SiB3O6 (Pa-3, cubic) was studied in r²SCAN, where its ρ equals 1.72 g cm⁻³, its formation energy with respect to competing phases equals 81 meV/atom and its E_coh equals 6.56 eV per atom.
LiBa4B3N6 (Im-3m, cubic) was studied in GGA-PBEsol, where its ρ equals 4.76 g cm⁻³ and its formation energy with respect to competing phases equals 14 meV/atom. In experiments on it, the density is 4.564 g/cm³ (cubic, X-ray density).